Computed values

[PBEsol] InAl4As4Sb (I-4m2): E_form = -0.30 eV atom⁻¹